First-principles data

1. YMnPd6 [P4/mmm]: r2SCAN+SOC Mn orbital moment for magnetization along the c axis 0.013 μ_B, orbital moment per Mn atom (M ∥ a) 0.014 μ_B
2. Fe3Co [P4/nmm]: r2SCAN+SOC MCA constant -0.0066 MJ/m³, magnetic anisotropy ΔE -0.0005 meV per magnetic atom
3. Ni6IrZn [P4/mmm]: r2SCAN+SOC MCA constant 5.30 MJ/m³, magnetic anisotropy ΔE 0.43 meV per magnetic atom, μ₀H_a 21 T, magnetic hardness parameter √(K/(μ₀M_s²)) 4.16, BH_max limit 77 kJ/m³
4. YIrAl5 [P4/mmm], 193Ir Mössbauer spectrum: r2SCAN electric quadrupole splitting at the iridium nucleus 0.96 mm/s, V_zz at the Ir nucleus 6.23 ×10²¹ V/m², η of the EFG at Ir 0.00